DFT results

GGA-PBEsol run on ordered Ga0.6Al0.4P0.8As0.2 in Cm, #8 (remark: doubtful) finished: electron band mass = 0.35 mₑ
GGA-PBE run on ordered AlP0.6As0.4 in Imm2, #44 (remark: doubtful) finished: electron band mass = 0.34 mₑ
LDA run on SnO in Pmn21, #31, two-dimensional crystal, 4 monolayers (remark: doubtful: this method may have relaxed the cell to another structure than the given one) finished: electron band mass = 0.24 mₑ
GGA-PBEsol run on ordered Mg0.5Zn0.5Se in R-3m, #166 finished: electron band mass = 0.22 mₑ
GGA-PBEsol run on KO4Br in I41/a, #88 finished: electron band mass = 0.84 mₑ
PBE+D3 run on Bi2Sb2Se3STe2 in Pm finished: electron band mass = 0.15 mₑ
GGA-PBE run on ordered W0.75Mo0.25Se1.25S0.25Te0.5 in Pm, #6 (remark: doubtful) finished: electron band mass = 0.71 mₑ
r²SCAN run on ordered Ba0.5Ca0.5H2GeO4 in I-4, #82 finished: electron band mass = 0.43 mₑ
GGA-PBE run on CeSnO4 in I41/amd (remark: doubtful) finished: electron band mass = 8.87 mₑ
GGA-PBE run on ordered Mg0.125Cd0.125Zn0.75O in Cm, #8 finished: electron band mass = 0.15 mₑ
RPBE run on SnSi2Ge3 in I-4m2, #119 finished: electron band mass = 0.15 mₑ
rVV10 run on ordered W0.5Mo0.5S0.5Te1.5 in C2/m, #12 (remark: doubtful) finished: electron band mass = 0.59 mₑ
PBE+D3 run on ordered Cs0.5Rb0.5O in Imm2, #44 finished: electron band mass = 0.60 mₑ
GGA-PBE run on ordered Sn0.4Ge0.6Se0.2Te0.8 in Cm, #8 (remark: doubtful: the gap is so narrow that the bands may be inverted) finished: electron band mass = 0.17 mₑ
GGA-PBE run on ordered In0.5Al0.5P0.5Sb0.125As0.375 in R3m, #160 finished: electron band mass = 0.07 mₑ
PBE+D3(BJ) run on GaTe in R3m, #160, two-dimensional crystal, 2 monolayers finished: electron band mass = 0.27 mₑ
rev-vdW-DF2 run on Zn2PI in R3m, #160, two-dimensional crystal, number of layers: 1 finished: electron band mass = 0.20 mₑ
revTPSS run on ordered Li2Zr0.5Ti0.5SiO5 in P4mm, #99 finished: electron band mass = 1.84 mₑ
r²SCAN+D3(BJ) run on Sn2GeSe6 in C2/m, #12 finished: electron band mass = 0.33 mₑ
GGA-PBEsol run on In2GeSiO7 in Cm finished: electron band mass = 0.29 mₑ
r²SCAN run on ordered W1.5Mo0.5S3O in Cm, #8 finished: electron band mass = 0.91 mₑ
LDA run on Bi3SbTe6 in Cm, #8 (remark: doubtful: the gap is so narrow that the bands may be inverted) finished: electron band mass = 0.09 mₑ
GGA-PBE run on ordered SnSe1.5S0.5 in R-3m, #166 finished: electron band mass = 0.31 mₑ
rev-vdW-DF2 run on CrCl3 in C2/m, sheet, 1 layer (remark: doubtful) finished: electron band mass = 3.25 mₑ
optB88-vdW run on BiSbSeTe2 in R3m, sheet, 2 layers finished: electron band mass = 0.11 mₑ
GGA-PBEsol run on ordered PbZr0.5Ti0.5O3 in Fm-3m, #225 (remark: doubtful) finished: electron band mass = 0.71 mₑ
r²SCAN run on ZnK4AsP in R3m, #160 finished: electron band mass = 0.28 mₑ
GGA-PBE run on ordered Rb0.5K0.5H in R-3m, #166 (remark: doubtful) finished: electron band mass = 0.50 mₑ
vdW-DF-C09 run on ordered In0.25Al0.625Ga0.125As in Imm2, #44 finished: electron band mass = 0.10 mₑ
GGA-PBE run on Ca4F6BrCl in Pm, #6 finished: electron band mass = 0.58 mₑ
non-SCC DFTB+LJ (tight binding) run on BN in P-6m2, sheet, 2 layers finished: electron band mass = 0.53 mₑ
r²SCAN+D3(BJ) run on tellurantimony (Sb2Te3), two-dimensional crystal, number of layers: 1 finished: electron band mass = 0.11 mₑ